DFT results

Crystal & Symmetry & Case & Functional & Remark & Result \\
\hline
WIn₂O₆ & #136 & (001) facet, 14.5 Å film & WC & - & IP 4.64 eV \\
SrTiNi2Sb2 & R3m & (11-20) surface, 4.3 Å film & DFT (LDA) & doubtful: it includes the strain energy of another functional's geometry & surface energy γ 1.36 J/m² \\